DFT results

Crystal & Case & Functional & Remark & Result \\
\hline
clean Ru(0001) & reaction RuO4 → RuO4* (between the inhibitors) at a full inhibitor layer of butanoic acid (bound by nPrCOOH → C4H7O2* + ½ H2; 6.3 per nm²), A = 1.57 nm² per cell & r²SCAN+rVV10 & not checked against measurements; the adsorbed precursor is ionized, so this holds only at about one per cell; the inhibitors move aside, over an unknown barrier; the top may be a constrained point on the way into the layer & activation barrier from the adsorbed state 2.54 eV \\
native oxide of tungsten, modeled as amorphous WO$_3$ with 4.1 OH per nm² & reaction MoO2(acac)2 → MoO2(acac)* + acac* (MoO2(acac)2 = bis(acetylacetonato)dioxomolybdenum), A = 1.46 nm² per cell & ωB97M-V//r²SCAN+rVV10 & r2SCAN+rVV10 missed its lab check on barriers; a higher saddle may lie on the way; an approximate top, which may be no true saddle; one patch of a glass that a learned potential made & activation barrier from the adsorbed state 0.81 eV; transition-state energy relative to the separated reactants -0.59 eV \\
bare Co(0001) & reaction RuCpEt(CO)2 → Ru(C5H5)(CO)2* + Et* (RuCpEt(CO)2 = dicarbonyl(cyclopentadienyl)(ethyl)ruthenium), 0.84 nm² cell & RPBE//r²SCAN+rVV10 & r2SCAN+rVV10 missed its lab check on barriers; a lower path may exist; a structure isn't fully relaxed & activation barrier from the adsorbed state 0.68 eV; transition-state energy relative to the separated reactants 1.11 eV \\
NiAl (110), bare & reaction MoO2Cl2 → MoO2Cl2* (between the inhibitors) at a full inhibitor layer of butanethiol (bound by BuSH → C4H9S* + ½ H2; 6.5 per nm²), less one molecule per cell,, A = 0.92 nm² per cell & optB88-vdW//r²SCAN+rVV10 & not checked against measurements; the adsorbed precursor is ionized, so this holds only at about one per cell; the reference layer relaxed to a lower form; the top may be a constrained point on the way into the layer & activation barrier from the adsorbed state 0.85 eV \\
native copper oxide modeled as Cu$_2$O(100) with 5.6 bridging OH nm⁻² & reaction butanal → butanal* (bound by its C and its O, with one of the surface's OH pulled off it and onto the C), A = 1.43 nm² per cell & HSE06-D3(BJ)//r²SCAN+rVV10 & r2SCAN+rVV10 missed its lab check on barriers & activation barrier from the adsorbed state 1.05 eV; transition-state energy relative to the separated reactants 0.30 eV \\
bare W(110) & reaction C3H4F3S* → C3H3F3 + SH* at a full inhibitor layer of CF3C2H4SH (bound by CF3C2H4SH → C3H4SF3* + ½ H2; 6.1 per nm²), 1.48 nm² cell & RPBE//r²SCAN+rVV10 & r2SCAN+rVV10 missed its lab check on layers' densities and losses; a lower path may exist; from a constrained structure, not a true saddle; the products lie above the transition state; the saddle may be that of another motion & activation barrier 1.60 eV \\
TiN (100), bare & reaction RuCpEt(CO)2 → Ru(C5H5)Et(CO)* + CO* (RuCpEt(CO)2 = dicarbonyl(cyclopentadienyl)(ethyl)ruthenium) at a full inhibitor layer of butanethiol (bound by BuSH → C4H9S* + ½ H2; 5.6 per nm²), A = 1.78 nm² per cell & r²SCAN+rVV10 & not checked against measurements; a structure isn't fully relaxed; from a constrained structure, not a true saddle; its electronic state is in doubt; other bonds change too; the reference layer relaxed to a lower form & activation barrier from the adsorbed state 5.47 eV \\
(101) surface of α-cristobalite SiO$_2$ with an areal chlorine density of 4.9 nm⁻² & reaction Cl* + Hf(NEtMe)4 → NEtMe* + HfCl(NEtMe)3 (Hf(NEtMe)4 = tetrakis(ethylmethylamido)hafnium), A = 1.63 nm² per cell & optB88-vdW//r²SCAN+rVV10 & r2SCAN+rVV10 missed its lab check on barriers; a lower path may exist & activation barrier from the adsorbed state 0.92 eV; transition-state energy relative to the separated reactants -0.06 eV \\
model native oxide of Mo: a-MoO$_3$, 4.1 OH nm⁻² & reaction O-H* + MoO2Cl2 → O-MoO2Cl* + HCl at a full inhibitor layer of pyridine (bound by pyridine → C5H4N* + H*; 2.0 per nm²), A = 1.46 nm² per cell & r²SCAN+rVV10 & not checked against measurements; a structure isn't fully relaxed; from a constrained structure, not a true saddle; its electronic state is in doubt; one patch of a glass that a learned potential made & activation barrier from the adsorbed state 0.94 eV \\
amorphous HfO2 with 6.7 OH per nm² & reaction SiMe2(nOct)(NMe2) → SiMe2(nOct)* + NMe2* (SiMe2(nOct)(NMe2) = (dimethylamino)dimethyl(octyl)silane), 2.39 nm² cell & ωB97M-V//r²SCAN+rVV10 & r2SCAN+rVV10 missed its lab check on barriers; includes a rearrangement of the surface; one patch of a glass that a learned potential made & activation barrier from the adsorbed state 1.41 eV \\
bare Mo(110) & reaction C8H10N* + H2 → PhNMe2 + H* at a full inhibitor layer of N,N-dimethylaniline (bound by PhNMe2 → C8H10N* + ½ H2; 2.0 per nm²), 1.54 nm² cell & rev-vdW-DF2//r²SCAN+rVV10 & r2SCAN+rVV10 missed its lab check on layers' densities and losses & activation barrier from the adsorbed state 0.58 eV; transition-state energy relative to the separated reactants 0.51 eV; greatest barrier out of a local minimum on the reaction path 1.75 eV; ΔE, separated reactants → adsorbed products -0.46 eV; ΔE, separated reactants → separated products 2.03 eV; product desorption energy 2.49 eV \\
(2×1)-reconstructed Si$_{0.5}$Ge$_{0.5}$(100) with each dimer atom capped by one H & reaction Si-H* + PH2(tBu) → Si-PH(tBu)* + H2 (PH2(tBu) = (tert-butyl)phosphine), A = 1.22 nm² per cell & rev-vdW-DF2//r²SCAN+rVV10 & r2SCAN+rVV10 missed its lab check on barriers; one random arrangement of the alloy & activation barrier from the adsorbed state 1.75 eV; transition-state energy relative to the separated reactants 1.41 eV \\
Ge(100) (2×1) reconstructed surface with every dimer atom capped by one H & reaction Ge-H* + MoO2Cl2 → Ge-Cl* + MoHO2Cl, A = 1.28 nm² per cell & optB88-vdW//r²SCAN+rVV10 & r2SCAN+rVV10 missed its lab check on barriers & activation barrier from the adsorbed state 0.78 eV; transition-state energy relative to the separated reactants 0.24 eV \\
amorphous Ta$_2$O$_5$ with 4.7 OH/nm² & reaction Mo(MeCp)(CO)2(NO) → Mo(MeCp)(CO)(NO)* + CO (Mo(MeCp)(CO)2(NO) = dicarbonyl(methylcyclopentadienyl)(nitrosyl)molybdenum), A = 1.27 nm² per cell & ωB97M-V//r²SCAN+rVV10 & r2SCAN+rVV10 missed its lab check on barriers; one patch of a glass that a learned potential made; other bonds change too; the slab has a lower form & activation barrier from the adsorbed state 1.25 eV; transition-state energy relative to the separated reactants -0.23 eV \\
AlN(0001), with NH2 on three in four of the top Al atoms and NH3 on the rest, carrying the product of Mo(MeCp)(CO)2(NO) → Mo(MeCp)(CO)(NO)* + CO & reaction Mo(MeCp)(CO)(NO)* + H2 → Mo(MeCp)(CO)(NO)(H2) (which leaves the surface), A = 1.00 nm² per cell & ωB97M-V//r²SCAN+rVV10 & not checked against measurements; the polar slab has an unscreened field & activation barrier from the adsorbed state 0.89 eV; transition-state energy relative to the separated reactants 0.76 eV; ΔE, separated reactants → adsorbed products 0.00 eV; ΔE, separated reactants → separated products 0.67 eV; product desorption energy 0.67 eV \\
Si(100)-(2×1), with one H on each dimer atom, carrying the product of Ru(chd)(CO)3 → Ru(chd)(CO)2* + CO & reaction RuH(chd)(CO)2* + H2 → RuH(chd)(CO)(H2)* + CO, A = 1.18 nm² per cell & ωB97M-V//r²SCAN+rVV10 & not checked against measurements; an unconfirmed saddle; other bonds change too; the saddle may be that of another motion & activation barrier from the adsorbed state 1.46 eV; transition-state energy relative to the separated reactants 1.38 eV \\